- In-Ga-Zn oxide (amorphous, 5:1:6 metal atomic ratio), Zn atom (neighbours O at 1.96, 2.03 and 2.03 Å; H at 1.68 Å; nearest metal Zn at 2.87 Å; 1.68 Å from the defect) at two interstitial H from a split H2 (charge 0; as one H on metal and a hydroxyl; the metals nearest to either H are Zn at 1.7 Å, Zn at 1.8 Å, In at 2.7 Å, Zn at 2.7 Å and Zn at 2.7 Å): HSE06 ΔSCF on r2SCAN geometries (remark: not checked against measurements; a learned potential made the glass) core-level Zn 2p binding-energy shift (relative to its element's mean in the defect-free film) 0.20 eV
- In-Ga-Zn oxide (amorphous, 1:3:6 metal atomic ratio), O atom (neighbours Ga at 1.92 Å (which has 4 O), Ga at 2.00 Å (4 O), Zn at 2.06 Å (4 O), Zn at 2.26 Å (4 O); 2.39 Å from the defect) at an O vacancy (charge +2; the missing O was bonded to 1 Ga and 3 Zn; nearest metals Ga at 2.0 Å, Zn at 2.1 Å, Zn at 2.7 Å, Zn at 2.8 Å and Ga at 3.4 Å), spectral broadening 1 eV, measured ZnO peak used as the energy calibration standard: r2SCAN with a full core hole (remark: such values missed their lab check; a learned potential made the glass) onset of the O K-edge absorption (where the cross-section reaches 0.25 Mb) 532.57 eV, centroid of the O K-edge absorption (over 528 to 548 eV) 538.28 eV, peak energy of the O K-edge absorption (1st of 2 peaks) 535.0 eV, peak energy of the O K-edge absorption (2nd of 2 peaks) 545.5 eV